Simulation summary

With rev-vdW-DF2, we obtain for W(CH3C(CH2)(CH3)N) adsorbed on Si-terminated tetragonal WSi2(112) a minimum bond length from adsorbed-species tungsten to surface silicon of 2.48 Å, a shortest bond from adsorbate W to surface W of 3.12 Å, a minimum bond length from adsorbed-species carbon to surface silicon of 1.93 Å, a longest carbon-carbon bond length in the adsorbate of 1.57 Å, a d_W–N of the adsorbed species of 1.79 Å and a d_C–N of the adsorbed species of 1.44 Å.
With r2SCAN+rVV10, we obtain for W(NtBu)2(NMe2)2 adsorbed on bare Si(100), with buckled dimers (p(2×2)) (intact molecule, surface coverage 0.42 nm^-2) (remark: the gap nearly closes, so it's sensitive to the cell and method) a min. d(W–Si), adsorbate W to surface Si of 2.66 Å, a min. d(N–Si), adsorbate N to surface Si of 1.76 Å, a maximum change in W–N bond length upon adsorption of 0.299 Å, a maximum change in C–N bond length upon adsorption of 0.058 Å and a maximum change in C–H bond length upon adsorption of -0.011 Å.
With r2SCAN+rVV10, we obtain for W(NtBu)2(NMe2)2 adsorbed on bare C54-TiSi2(001) (intact molecule, surface coverage 0.64 nm^-2) (remark: partly dissociated, with a bond stretched by over 18%; the thin slab distorts; the surface is metastable, as it has a lower form; a bond of the surface opens) a min. d(W–Si), adsorbate W to surface Si of 2.55 Å, a min. d(H–Ti), adsorbate H to surface Ti of 2.16 Å, a min. d(N–Ti), adsorbate N to surface Ti of 1.90 Å, a maximum change in W–N bond length upon adsorption of 0.447 Å, a maximum change in C–N bond length upon adsorption of 0.049 Å and a maximum change in C–H bond length upon adsorption of 0.030 Å.